[HSE06 on r2SCAN+rVV10 geometries] a free-standing (010) film of 4 cation layers cut from polar orthorhombic (Pca21) HfO2, polar axis c, in-plane lattice relaxed, with areas as cut, bare (remark: not checked against measurements; the k-mesh can miss a band edge): E_vac − E_VBM averaged over both surfaces = 8.24 eV, χ (mean of both faces) = 2.91 eV, calculated band gap (counting any surface states) = 5.3 eV
[HSE06 on r2SCAN+rVV10 geometries] free-standing (101) slab of tetragonal (P42/nmc) ZrO₂ with 3 cation layers, 3.6 x 3.6 x 5.2 Å reference cell for hkl, uncovered surfaces (remark: this method missed its lab check; the k-mesh can miss a band edge): ionization energy from the bulk VBM averaged over both surfaces = 8.28 eV